Calculated properties

crystal, space group, case, theory, remark, electron effective mass m* [m₀]
NaLiNb2O4, "P-3m1, No. 164", 1/1 superlattice, MGGAC, doubtful, 1.51
Rb2Sb2STe3, "P1, No. 1", -, r2SCAN, -, 0.71